LDA (VWN) predicts that Y2AlC (R-3m) has a density of states within about 0.2 eV of the Fermi level of 0.765 states/eV per atom and a mean Fermi velocity of 2.893 10⁵ m/s.
DFT-PBEsol gives HfZrCoNi (Amm2) (+2% biaxial strain in the (001) plane, other dimensions held) a density of states within about 0.2 eV of the Fermi level of 0.800 states/eV per atom, a mean Fermi velocity of 3.075 10⁵ m/s, an energy relative to the unstrained cell of 11.91 meV/atom and a mean in-plane stress, positive in tension of 5.860 GPa.
r2SCAN+D3(BJ) predicts that HfPd3Zn2 (P4/mmm, tetragonal) (in the NbPd3Zn2 lattice) has a density of states within about 0.2 eV of the Fermi level of 0.361 states/eV per atom.
r2SCAN+D3(BJ)-ATM gives Mg2HfZn6 (P6/mmm, hexagonal) a density of states within about 0.2 eV of the Fermi level of 0.400 states/eV per atom.